Task: estimate the ωB97M-V/SMD//B3LYP-D4 result for the aqueous cleavage of the Si-Ge bond of Si(SiH3)2(OH)-GeH3 (a cluster model of SiGe) by OH⁻ (3 further explicit waters, etchant at 1 mol/L, direct path with no adduct) (remark: this method missed its lab check; the change with temperature is unreliable; ωB97M-V's barriers for Ge and SiGe are far above those from measured etch rates).
Answer: Gibbs free energy barrier at 80 °C (largest rise from the reactants or any preceding minimum) 57.7 kJ/mol and log10 of the per-bond transition state theory rate in s⁻¹ at 80 °C in 1 M etchant 4.3